DFT results

formula, case, theory, remark, O 1s BE shift (initial state only) vs. mean O BE of the defect-free film [eV], initial-state O 1s core-level binding energy shift relative to the same atom in the defect-free structure [eV]
amorphous InGaZnO4, "O atom (bonded to 1 In, 1 Ga and 1 Zn; 3.58 Å from the defect) at an O vacancy holding one H (charge +1; as H on metal; the missing O was bonded to 1 In, 1 Ga and 1 Zn; nearest metals Zn at 2.0 Å, Ga at 2.0 Å, In at 2.5 Å, Ga at 2.7 Å and Ga at 3.1 Å)", DFT-r2SCAN, "not checked against measurements; a learned potential made the glass; without the cell's charged background, about 0.2 eV higher per unit of positive charge; with the core hole its sign may differ", 0.43, 0.14